Calculated properties

At the DFT-r2SCAN level, Ba2TeF2 (I4/mmm, #139) shows a D_calc of 5.43 g/cm^3, a signed distance to the hull of all other phases (positive above) of -5 meV per atom and a cohesive energy (E_coh) of 4.97 eV atom⁻¹. According to DFT-r2SCAN, RuY3 (031) (Pnma, #62) has a specific surface energy of 1.1 J/m². According to r2SCAN+rVV10, Al2Ag2Te3S (C2, #5) has a formation energy of -0.5 eV atom⁻¹. At the DFT-r2SCAN level, Ag2InAlSe4 (I-4) shows a calculated band gap of 1.1 eV. According to DFT-r2SCAN, TiSb (P63/mmc) has a bulk elastic modulus of 86 GPa. At the DFT-r2SCAN level, Cr23C6-type Fe23B6 shows a bulk elastic modulus of 190 GPa. According to HSE06+D3, C12H7O3F (P-1, #2) has a formation energy of -0.3 eV atom⁻¹. At the DFT-r2SCAN level, the (103) surface of Be2TeSe (I-42d) shows a specific surface energy of 0.7 J/m². According to r2SCAN+DMFT at 600 K with a fixed double counting, IrFeMg (P4mm, #99) (double counting: fixed, bands: r2scan, kelvin: 600) has a minimum of the magnetic-ion character at the VBM and at the CBM (DMFT, 0 if gapless or if the gap is set by a wide band) of 0.00 %. According to r2SCAN+DMFT at 600 K, orthorhombic VCaO3 (Pnma, #62) (double counting: following, kelvin: 600) has a minimum of the magnetic-ion character at the VBM and at the CBM (DMFT, 0 if gapless or if the gap is set by a wide band) of 0.00 %. At the DFT-r2SCAN level, Ga9Mg2Na3 (Immm, #71) shows a D_calc of 4.47 g/cm^3, a signed distance to the hull of all other phases (positive above) of 6 meV per atom, a cohesive energy (E_coh) of 2.49 eV atom⁻¹ and a Fermi-level density of states of 0.25 per eV per atom. At the r2SCAN+U+rVV10 level, K6Li2MnW6O24·12H2O (R-3m) (remark: the magnetic order is undecided) shows a magnetic moment of 0.0 μB per atom. According to r2SCAN+rVV10, Cd4OS3 (Pmn21, #31) has a modulus of elasticity in shear of 15 GPa and a modulus of elasticity of 43 GPa. At the DFT-r2SCAN level, Rh13Ni3 (Amm2, #38) shows a calculated band gap of 0.0 eV. According to DFT-HSE06, MgLiSbO4 (P4122, #91) has a calculated band gap of 4.9 eV. At the PBEsol+DMFT at 600 K with a fixed double counting, paramagnetic level, Zn9Ni2Y3 (Immm, #71) shows a calculated paramagnetic-phase band gap from dynamical mean-field theory of 0.0 eV, a DMFT quasiparticle mass enhancement m*/m_b of 1.10, a Sommerfeld coefficient γ per formula unit from DMFT of 23.9 mJ/(mol K²), a largest unscreened (instantaneous) local moment along one axis within DMFT of 0.95 Bohr magnetons and a largest persistent on-site moment along one axis in the paramagnetic DMFT solution of 0.10 Bohr magnetons.